With r2SCAN ΔSCF on r2SCAN+rVV10 geometries, we obtain for an O atom (bonded to C and Si, and to Ti of the surface) of intact adsorbed SiMe3(OMe) on bare C54-TiSi2(001) (coverage 0.64 per nm²) (remark: not checked against measurements; the thin slab distorts; the surface is metastable, as it has a lower form; at best metastable, as a reacted form is lower; a bond of the surface opens) a core-level O 1s binding-energy shift (relative to O bonded to C and Si in gaseous SiMe3(OMe), after adding the adsorbate-free surface's work function) of -0.16 eV, an initial-state part of the O 1s shift (relative to O bonded to C and Si in gaseous SiMe3(OMe), after adding the adsorbate-free surface's work function) of 2.16 eV and a final-state (screening) part of the O 1s shift (relative to O bonded to C and Si in gaseous SiMe3(OMe), after adding the adsorbate-free surface's work function) of -2.32 eV.
With r2SCAN+rVV10, we obtain for a Pca2_1 Hf₀.₅Zr₀.₅O₂ (111) slab in vacuum (5 cation layers) (polar axis: c, ordering: alternate Hf and Zr planes, adsorbates per 45 Å²: 2 OH⁻ on positive face, 2 H⁺ on negative face) (remark: not checked against measurements; sensitive to the arrangement of H; the k-mesh can miss a band edge) an electron affinity (from the bulk band edge, polarization's negative face) of 1.09 eV.
With RPBE//rev-vdW-DF2, we obtain for the reaction Ni(iPr-amd)2* → Ni(iPr-amd)* + iPr-amd* on Al/Ni-terminated NiAl(110) precovered with 4.9 C2H5 per nm² (1.64 nm² cell, iPr-amd: N,N'-diisopropylacetamidinate) (remark: the barrier may be too high, as the path starts above the reactants' lowest state; the reactant is unbound in this method, so this means little) an activation barrier from the adsorbed reactant of 4.04 eV.
With optB88-vdW//rev-vdW-DF2, we obtain for IrF6 adsorbed on Si-terminated IrSi(011) (axes b < a < c) precovered with 7.6 CH3 per nm² (1.57 nm² cell) (remark: the same calculation in rev-vdW-DF2 missed its lab check on clean surfaces; the layer rearranges into a higher form than its reference, and a lower one may exist) an adsorption energy (negative if bound) of -3.15 eV.
Calculations on the reactant complex of the gas-phase protolysis Si(OCH3)(OH)3 + H2O → Si(OH)4 + CH3OH (singlet) with ωB97X-D3(BJ) yield a Si-O distance (bond that the reaction breaks) of 1.65 Å, a Si-O Mayer bond order (bond that the reaction breaks) of 1.09, a H-O distance (bond that the reaction breaks) of 0.97 Å, a H-O Mayer bond order (bond that the reaction breaks) of 0.97, a Si-O distance (bond that the reaction forms) of 3.41 Å and a Si-O Mayer bond order (bond that the reaction forms) of 0.04.
Calculations on the band of the C-C stretch of CH bonded to two C and Ru (mixed with the bend of CH bonded to two C and Ru; the highest in wavenumber of 4 such; 2 modes per cell) at the reacting site after the step aniline → NHPh* + H* (aniline dissociates at a bond to H) on bare Ru(0001) surface (1.0 nm² surface cell) with DFT (PBEsol) (remark: not checked against measurements; the product may have lower forms) yield an infrared intensity (per cell, field normal to the surface) of 1.2 km/mol.
With LDA on r2SCAN+rVV10 geometries, we obtain for a short-circuited TiN(111)/AlN(0001)/TiN(111) capacitor with a wurtzite film and Ti-terminated electrodes (8 cation planes thick, rock-salt TiN strained to fit the film, abrupt single-domain model, with 2/3 N added for each outermost cation at its top interface, polarized toward the top interface) (remark: the same calculation in HSE06 missed its lab check) an electron barrier (interface that the polarization points away from) of 1.93 eV, an electron barrier (interface that the polarization points toward) of 2.69 eV, a hole barrier (interface that the polarization points away from) of 2.41 eV and a hole barrier (interface that the polarization points toward) of 1.66 eV.
Calculations on potassium diffusing by the vacancy mechanism in Mo (Im3̄m) (on the Mo sublattice, in a pair with one Mo vacancy) with RPBE on r2SCAN geometries (remark: not checked against measurements) yield a migration barrier (in all three dimensions) of 1.90 eV, a top of the highest hop in which the guest moves (above the lowest guest-vacancy pair) of 1.90 eV and a solute-vacancy binding energy (positive if they attract) of 1.18 eV.
With r2SCAN+rVV10 on rescaled r2SCAN geometries, we obtain for phosphorus in an interstitial position in Ti₂N (titanium nitride) (P4₂/mnm) (energetically preferred kick-out site, P on the N site with the N atom pushed off-lattice, P coordinated by 6 Ti, P2 molecule as P source) (remark: not checked against measurements; the lowest interstitial has a host atom off its site, which may take a high barrier to reach; in the undisturbed crystal it would dissolve less, bind to vacancies more strongly and perhaps move faster) a solution energy (without zero-point energy) of -0.52 eV and a solution energy (with zero-point energy from r2SCAN) of -0.46 eV.
With r2SCAN+rVV10, we obtain for Hf(NMe2)4* on bare Re(0001) (adsorbed as the whole molecule, 0.95 per square nanometre) (remark: this method missed its lab check) an adsorption energy (negative if bound) of -3.95 eV.
Calculations on an In atom (bonded to 6 O at 2.09 to 2.30 Å) in amorphous indium gallium zinc oxide with an atomic ratio of In:Ga:Zn = 2:3:1 (quenched structure 8, no defects) with r2SCAN meta-GGA (remark: such values missed their lab check, which had only other elements; a learned potential made the glass) yield a quadrupole coupling C_Q of ¹¹⁵In of -276 MHz and a field-gradient asymmetry η of 0.53.
With RPBE//r2SCAN+rVV10, we obtain for the etch step *HfCl2 + HCl(g) → *HfCl2-Cl + H (on 1 O), where Cl is shared with Hf (HCl splitting its H-Cl bond; once the site has reacted with 2 HCl) on unmodified (001) face of monoclinic-phase HfO₂ (1.06 nm² supercell) (remark: not checked against measurements; the surface is metastable, as it has a lower form) a reaction energy (from the separated reactants to the product) of -0.27 eV.
Calculations on an O atom (bonded to 1 In and 2 Ga; 3.89 Å from the defect) at interstitial H (charge +1; as a hydroxyl; nearest metals Ga at 2.4 Å, In at 2.6 Å, Ga at 2.7 Å, Ga at 2.9 Å and Ga at 3.0 Å) in amorphous In-Ga oxide (In:Ga = 1:5) with HSE06 on r2SCAN geometries (remark: such values missed their lab check; a learned potential made the glass) yield a quadrupole coupling C_Q of ¹⁷O of 6.07 MHz.
With r2SCAN meta-GGA, we obtain for Ru_Si at the perfect screw dislocation in Si (Fd3̄m) (Burgers vector 1/2⟨110⟩, line along ⟨110⟩, core structure: glide set, reconstructed with a double period, one defect per 15.4 Å of line) (remark: this method missed its lab check) a binding energy to the dislocation (positive if they attract, charge 0) of 0.16 eV.
Calculations on the reaction cyclo[C(CH2CH)CHCHCHCH]* → cyclo[C(CH2C)CHCHCHCH]* + H* on Ir(100) with harmonic transition-state theory on r2SCAN+rVV10//rev-vdW-DF2 (remark: the same calculation in rev-vdW-DF2 missed its lab check on barriers) yield a log10 of the forward rate constant in s⁻¹ (200 °C) of 7.6, a log10 of the forward rate constant in s⁻¹ (300 °C) of 8.6, a log10 of the forward rate constant in s⁻¹ (400 °C) of 9.3 and a log10 of the backward rate constant in s⁻¹ (300 °C, per site at unit coverages) of 5.4.
Calculations on lead at the zinc position in MgZnO₂ (magnesium zinc oxide) (Pmc2₁) (atomically ordered alloy) with HSE06 hybrid DFT yield a zero phonon line (hole capture at charge 0) of 2.09 eV, a relaxation energy (hole capture at charge 0) of 0.86 eV, a mean phonon energy (hole capture at charge 0) of 57 meV, a lower bound on the Huang Rhys factor (hole capture at charge 0) of 15.3, a classical barrier to nonradiative capture (hole capture at charge 0) of 0.44 eV and an emission peak if radiative (hole capture at charge 0) of 1.23 eV.
With HSE06 hybrid DFT, we obtain for aluminum at the silicon position complexed with a silicon-on-hafnium antisite defect in HfSiO₄ (I4₁/amd) (charge 0, spin 1/2, about C1 symmetry, nucleus: Al with 4 O at 1.73 to 1.87 Å, part of the defect, 1.87 Å from the atom with the most spin) (remark: a lower, rearranged state exists) a net spin on the atom (in its Voronoi cell) of -0.002 electrons, a net s spin on the atom (in its PAW sphere) of -0.001 electrons, a net p spin on the atom (in its PAW sphere) of -0.003 electrons and a net d spin on the atom (in its PAW sphere) of 0.001 electrons.
Calculations on a surface O atom (bonded to Zn and Ga, and to Si of the adsorbate; 0.5 Å below the adsorbate-free surface's top heavy atom) beside intact adsorbed SiH2(NHtBu)2 on amorphous InGaZnO₄ with a surface OH density of 6.9 nm⁻² (surface coverage 0.43 nm⁻²) with PBEsol ΔSCF on r2SCAN+rVV10 geometries (remark: its lab check passed, but had no case like this; one small patch, and a learned potential made the glass; the surface is metastable, as it has a lower form; a bond of the surface opens) yield a core-level O 1s binding energy (from the vacuum level of the adsorbate-free surface, calibrated to one measured line) of 535.54 eV and a core-level O 1s binding-energy shift (relative to the substrate's own line) of 0.90 eV.
With binary-encounter-Bethe (BEB) theory on G0W0 levels//ωB97X-D3(BJ), we obtain for gaseous BH3(thf) (name: trihydrido(tetrahydrofuran)boron) (remark: not checked against measurements) an electron energy at the peak of the ionization cross section of 75 eV.
With r2SCAN+rVV10, we obtain for polar orthorhombic (Pca21) HfO2 with Al on 12.5% of the cation sites and compensating vacancies on 3.12% of the O sites ((111) film at 0% biaxial strain, one quasi-random Hf28Al4O62 cell, uniform polarization reversal with oxygen crossing the cation planes, through Pbcm) (remark: this method missed its lab check; a more distorted form of the stress-free polar phase is lower; real films switch at far lower fields) an intrinsic coercive field from the path's steepest slope (forward) of 20.0 MV/cm and an intrinsic coercive field from the path's steepest slope (backward) of 18.2 MV/cm.
Calculations on calcium at the aluminum position complexed with copper in an interstitial position in corundum (Al₂O₃) (charge -1, spin 1/2, about C3 symmetry, nucleus: O with 4 Al at 1.80 to 2.00 Å, 4.42 Å from the atom with the most spin, mean of 3 alike) with HSE06 hybrid DFT (remark: this charge is never the stable one; the sign means little, as η is near 1) yield a quadrupole coupling eQVzz/h of ¹⁷O of -2.19 MHz and a field-gradient asymmetry η of 0.96.
With r2SCAN meta-GGA, we obtain for a Ga atom (bonded to 4 O; 3.88 Å from the defect) at interstitial H (charge -1; as a hydroxyl; nearest metals Ga at 2.4 Å, Zn at 2.6 Å, Zn at 2.7 Å, Zn at 3.1 Å and Ga at 3.2 Å) in amorphous Ga-Zn oxide (Ga:Zn = 2:1) (remark: not checked against measurements; a learned potential made the glass; metals trap two of the electrons; without the cell's charged background, about 0.2 eV higher per unit of positive charge; with the core hole its sign may differ) an initial-state Ga 1s binding-energy shift (relative to its element's mean in the defect-free film) of -0.12 eV and an initial-state Ga 1s binding-energy shift (relative to the same atom without the defect) of 0.04 eV.
With transition-state theory on RPBE//r2SCAN+rVV10, we obtain for the reaction CH3* + H* → CH4(g) (recombinative desorption) at facing atoms of two dimer rows (Ge-CH3 and Ge-H) on otherwise H-terminated Ge(001)-(2×1) (2.56 nm² supercell) (remark: r2SCAN+rVV10 missed its lab check on barriers) a log10 of the rate constant of crossing the barrier in s⁻¹ (300 °C) of -5.4, a log10 of the rate constant of crossing the barrier in s⁻¹ (400 °C) of -2.7 and a log10 of the rate constant of crossing the barrier in s⁻¹ (500 °C) of -0.6.
Calculations on a Zn atom (neighbours O at 1.93, 1.99 and 2.13 Å; H at 1.61 Å; nearest metal Ga at 2.69 Å; 1.61 Å from the defect) at an O vacancy holding one H (charge -1; as H on metal; the missing O was bonded to 1 Ga and 3 Zn; nearest metals Ga at 1.6 Å, Zn at 1.8 Å, Zn at 2.1 Å, Zn at 2.7 Å and Ga at 3.2 Å) in amorphous ternary oxide containing gallium and zinc in a mole ratio of 1 to 5 with HSE06 on r2SCAN geometries (remark: such values missed their lab check; a learned potential made the glass; metals trap two of the electrons, and in HSE06 such forms are almost never as stable as charge +1) yield a quadrupole coupling C_Q of ⁶⁷Zn of 22.1 MHz and a field-gradient asymmetry η of 0.69.
Calculations on a free-standing 0.69 nm thick (100) film of Al2Sc (Fd-3m) (7 atomic layers, both faces Al-terminated, 300 K, current along the more conductive in-plane <110> axis) with RPBE on rescaled r2SCAN geometries (remark: not checked against measurements; the relaxation wasn't fully converged; functionals differ widely on its moments) yield a ballistic conductance per width of 3.17 G₀/nm, a ballistic conductance per cross-sectional area of 0.351 ×10¹⁵ S/m², a ratio to the bulk's ballistic conductance per area of 0.658, a ratio to the bulk's conductivity (at the same constant relaxation time) of 0.490 and a share of the ballistic conductance in the majority spin channel of 55 %.
Calculations on an O atom (neighbours Ga at 1.86 Å (which has 4 O), Ga at 1.98 Å (4 O), In at 2.14 Å (6 O); 3.08 Å from the defect) at an O vacancy holding one H (charge 0; as H on metal; the missing O was bonded to 1 In and 2 Ga; nearest metals Ga at 1.7 Å, Ga at 1.9 Å, Ga at 3.0 Å, Ga at 3.2 Å and In at 3.3 Å) in amorphous ternary oxide containing indium and gallium in a mole ratio of 1 to 2 with r2SCAN meta-GGA (remark: a learned potential made the glass; it may ionize in a larger cell; this form is never the stable one in HSE06) yield a net s spin on the atom (in its PAW sphere) of 0.010 electrons and a net p spin on the atom (in its PAW sphere) of 0.070 electrons.
With HSEsol, we obtain for B on Si's site next to interstitial K in alpha-quartz SiO2 (P3221) (in its lowest form at each charge) (remark: depends on the cell's size; not checked against measurements) a relaxation volume (charge 0) of 25.5 Å³, a slope of the formation energy with tensile biaxial strain in the (001) plane (charge 0) of -119 meV/%, a slope of the formation energy with tensile strain under uniaxial stress along [100] (charge 0, minimum over orientations) of -96 meV/% and a slope of the formation energy with tensile strain under uniaxial stress along [100] (charge 0, maximum over orientations) of 3 meV/%.
Calculations on Cr migration by the vacancy mechanism in PtAl2 (Fm-3m) (on Al's site, paired with a vacancy of Al) with r2SCAN meta-GGA (remark: not checked against measurements; activation energies built on it missed their lab check) yield a migration barrier (in all three dimensions) of 1.01 eV and a top of the highest hop in which the guest moves (above the lowest guest-vacancy pair) of 0.75 eV.
With RPBE on rescaled r2SCAN geometries, we obtain for a free-standing 0.8 nm thick (100) film of CuAl2 (I4/mcm) (8 atomic layers, both faces Al-terminated and cut 1.09 Å above the next Al layer, with 3.5 N atoms/nm² adsorbed in an ordered layer on the top face, 300 K, current along [010]) (remark: not checked against measurements; partly reconstructed from the ideal cut) a ballistic conductance per width (Fermi level shifted by -0.2 eV) of 4.99 G₀/nm, a ballistic conductance per width (Fermi level shifted by -0.1 eV) of 5.54 G₀/nm, a ballistic conductance per width (Fermi level shifted by +0.1 eV) of 5.06 G₀/nm and a ballistic conductance per width (Fermi level shifted by +0.2 eV) of 4.74 G₀/nm.
With transition-state theory on RPBE//r2SCAN+rVV10, we obtain for the reaction N-AlH2(NEtMe2)* + NH3 → N-AlH(NH2)(NEtMe2)* + H2 (co-reactant's ligand exchange; following N-H* + AlH3(NEtMe2) → N-AlH2(NEtMe2)* + H2; the grafted Al is bonded to one N and two NH2 of the surface) on NH₂/H-terminated AlN(101̄0) (one NH₂ per surface Al, one H per surface N) (cell area 0.93 nm²) (remark: r2SCAN+rVV10 missed its lab check on barriers; a ligand had already left the adsorbed group, unlike in the equation; the reference surface relaxed to a lower form; the starting fragment isn't quite the equation's) a log10 of the rate of crossing the barrier in s⁻¹ (from the gas at 1 Torr, per free site, 100 °C) of -8.6, a log10 of the rate of crossing the barrier in s⁻¹ (from the gas at 1 Torr, per free site, 200 °C) of -6.5, a log10 of the rate of crossing the barrier in s⁻¹ (from the gas at 1 Torr, per free site, 300 °C) of -5.1 and a log10 of the rate of crossing the barrier in s⁻¹ (from the gas at 1 Torr, per free site, 400 °C) of -4.1.
With optB88-vdW//rev-vdW-DF2, we obtain for the reaction Sc(Me-amd)Cp2* → Sc(Me-amd)(Cp)* + (Cp)* on Al/Sc-terminated Al3Sc(111) precovered with 10.3 Sc per nm² (2.03 nm² cell, Me-amd: N,N'-dimethylacetamidinate) (remark: the same calculation in rev-vdW-DF2 missed its lab check on clean surfaces' barriers; the path may rise further; only an estimate, as no saddle converged) an energy of the transition state relative to the gas-phase reactant of -4.18 eV.
With r2SCAN meta-GGA, we obtain for an O atom (bonded to 3 In and 1 Zn at 1.97 to 2.35 Å) in amorphous In-Zn oxide (In:Zn = 2:1) (defect-free, quenched sample 6) (remark: such values missed their lab check; a learned potential made the glass) a quadrupole coupling C_Q of ¹⁷O of 5.41 MHz and a field-gradient asymmetry η of 0.17.